DFT results

LDA predicts that SnSi4Ge2C (Cm) (-3% biaxial strain in the (001) plane) has a mean in-plane normal stress in the tension-positive convention of -5.256 GPa.